FeNi6 (space group R-3)
functional: DFT-r2SCAN
formation energy: -0.05 eV per atom

GaIn₃Cu₂Te₈ (space group F222)
functional: DFT-r2SCAN
formation energy: -0.31 eV per atom

Ru₂CoTi₃Si₃ (space group Amm2)
functional: DFT-HSE06
remark: doubtful: it includes the strain energy of another functional's geometry
formation energy: -0.87 eV per atom

Al₂PtNiCo₃Ti₃ (space group Cm)
functional: DFT-PBEsol
formation energy: -0.61 eV per atom

MoWTaSi₆ (space group I4mm)
functional: DFT-r2SCAN
formation energy: -0.38 eV per atom

BaSrPt2Al12 (space group I4/mmm)
functional: PET-MAD-S 1.6 (machine-learned potential)
formation energy: -0.53 eV per atom

Co₃PtSi₂ (space group Pmc2₁)
functional: DFT-PBEsol
formation energy: -0.52 eV per atom

Be₂CdZn₅S₄Te₄ (space group Cm)
functional: PET-OMAD-S+D3(BJ) (machine-learned potential)
formation energy: -0.54 eV per atom